Calculated properties

| crystal | case | theory | remark | result |
|---|---|---|---|---|
| 4-layer MoS2 with AbA CaC AcA CaC stacking | sites lettered from the bottom, anions in capitals | rev-vdW-DF2 | not checked against measurements; this method probably binds layers somewhat too strongly | interlayer adhesion energy per interface 22.73 meV/Å^2 |
| elementary step AlHF2* + * → AlF2* + H* on Pt(111) | - | rev-vdW-DF2 | this method missed its lab check; the saddle is mainly another motion than the bond's breaking | forward barrier Ea,fwd, referenced to the adsorbed reactant 0.00 eV; transition-state energy referenced to the vapour-phase reactant -0.90 eV |
| Ge(100)-(2×1), with one SH and one H on each dimer, and every SH on the same side of the row | recoil ejection of H from the surface, kick along the outward normal to the H atom, which has 1 H-S bond to the surface and is outermost, 1.28 nm² cell at 0 K | r2SCAN molecular dynamics | not checked against measurements | estimated residual outward kinetic energy of H after escape, for a recoil energy of 4.562 eV 0.18 eV; estimated residual outward kinetic energy of H after escape, for a recoil energy of 5.473 eV 1.25 eV |
| reaction CoCp(CO)2* → Co(cyclo[CCHCHCHCH])(CO)2* + H* on Co/Si-terminated CoSi(100) precovered with 20.5 Co per nm² | 1.56 nm² cell | harmonic transition-state theory on r2SCAN+rVV10//rev-vdW-DF2 | the same calculation in rev-vdW-DF2 missed its lab check on clean surfaces' barriers; the energy of spin polarization is rev-vdW-DF2's; the slab's lower magnetic state isn't used; may be too fast, as any rise to the separated fragments isn't counted | log10 γ at 300 °C, γ = reaction probability per gas-surface collision 0.0 |